Computed values

Pb(111) on a Te4O9(0001) substrate by r²SCAN+rVV10 (remark: this method failed a lab check: work of separation) -> work of interfacial separation 0.400 J/m²
MnPt(110) on a ScNi2(111) substrate by r²SCAN+rVV10 -> work of interfacial separation 3.74 J/m², d_min (film–substrate) 2.38 angstrom, ΔΦ (MnPt relative to ScNi2) -0.326 eV